Computed values

YSc2Al3N6 [Cm, monoclinic] by LDA → me* 0.51 m_e
Be2Zn6S6TeSe [Pm] by GGA-PBE → me* 0.19 m_e
HfZrSiGeO8 [I-4m2, tetragonal] by GGA-PBEsol → me* 0.74 m_e
Sc2AlGaN4 [Cm, monoclinic] by WC → me* 0.39 m_e
InGaAl2O6 [Cm] by vdW-DF-C09 → me* 0.28 m_e
BiSb5Se3Te6 [Cm, monoclinic], sheet, 2-layer-thick film by LDA → me* 0.09 m_e
SnSSe [P2/m], sheet, 1 layer by PBE+D3(BJ) → me* 0.34 m_e
Sc3In2N5 [C2/m, monoclinic] by GGA-PBE → me* 0.49 m_e
ZrNCl [R-3m], sheet, 1 layer by LDA → me* 0.59 m_e
Y2ScAl2InN6 [C2/m, monoclinic] by r²SCAN → me* 0.44 m_e
In6Se5S [Cm, monoclinic] by PBE+D3(BJ) → me* 0.08 m_e
Cd3TeSSe [Cm, monoclinic] by SCAN → me* 0.10 m_e
calcium molybdate [I4_1/amd, tetragonal] by GGA-PBE → me* 1.23 m_e
Cu3AlIn2O6 [C2/m, monoclinic] by GGA-PBEsol → me* 0.54 m_e
Ba3Zn3AsPTeO14 [P3, trigonal] by GGA-PBE → me* 0.46 m_e
AgBP2S6 [C2, monoclinic] by GGA-PBEsol → me* 0.94 m_e
Hf4ZrS10 [C2/m, monoclinic] by PBE+D3(BJ) (remark: doubtful) → me* 0.58 m_e
Sb2Se2Te [R-3m], sheet, 1 layer by WC → me* 0.10 m_e
Ga2Al3AsSb4 [R3m, rhombohedral] by GGA-PBEsol (remark: doubtful: the gap is so narrow that the bands may be inverted) → me* 0.08 m_e
GaAlPSb [R3m, rhombohedral] by LDA → me* 0.14 m_e
yttrium tantalate [P2_1, monoclinic] by GGA-PBEsol → me* 1.39 m_e
CdMnBrCl3, sheet by GGA-PBEsol → me* 0.90 m_e
ScInSiGeO7 [P1] by LDA → me* 0.46 m_e
As2Si3O9 [P63/m] by PBE+D3(BJ) → me* 1.59 m_e